Computed values

## SnV₃O₉ (#9), 119Sn Mössbauer spectrum
DFT (r2SCAN) results
isomer shift against CaSnO3 or SnO2 (Sn): -0.02 mm/s
quadrupole splitting (Sn): -0.19 mm/s
field gradient Vzz (Sn): 2.13 ×10²¹ V/m²
field gradient's asymmetry (Sn): 0.66

## KMnF₃ (#140)
r2SCAN+U results
distance to the next valence band of its spin: 0.00 eV

## Cs₂KUSe₄ (#10)
r2SCAN+rVV10 results
mean Bader charge (Cs): 0.78 e
mean Bader charge (K): 0.79 e
mean Bader charge (U): 2.02 e
mean Bader charge (Se): -1.09 e

## PtTiSe4 (P2/m)
r2SCAN+rVV10 results
field gradient Vzz (Ti): -1.44 ×10²¹ V/m²
field gradient's asymmetry (Ti): 0.77
quadrupole coupling size (Ti): 8.59 MHz
highest NQR line (Ti): 1.73 MHz

## ThCu₂Ge₂ (#139)
DFT (r2SCAN) results
interband ε2 (0.5 eV): 28
interband ε2 (0.75 eV): 27
interband ε2 (1 eV): 30
interband ε2 (1.25 eV): 28
interband ε2 (1.5 eV): 23
interband ε2 (2 eV): 20

## BaC₈ (#191)
DFT (r2SCAN) results
theoretical band gap: 0.0 eV

## CsRb4CuO2Se (P4/mmm)
r2SCAN+rVV10 shifted to the HSE06 gap results
theoretical onset above band gap: 0.52 eV
onset of direct absorption at 10 per μm: 3.90 eV
direct absorption at 589 nm: 0.00 per μm
efficiency of an ideal solar cell 0.5 μm thick by direct absorption: 4.1 %

## BiAlTeCl₄ (#82)
r2SCAN+rVV10 results
theoretical least direct gap with spin-orbit coupling: 1.11 eV